Computed values

With DFT-r2SCAN, we obtain for NaMn2Te3 in P63/mmc a density of 5.37 g/cm³, an energy above competing phases of 40 meV/atom, a cohesive energy of 3.06 eV/atom and a states at Fermi level of 0.47 per eV per atom.